Computed values

- W2Ta (P-3m1): EAM (force field) lowest zone-center optical phonon frequency (negative if imaginary) 112.4 1/cm
- CaF2-type CoSi2, -3% [001] uniaxial strain, lateral dimensions fixed: PET-OMat-S (machine-learned potential) strain energy E_s 11.40 meV atom⁻¹, σ (uniaxial, tension positive) -9.613 GPa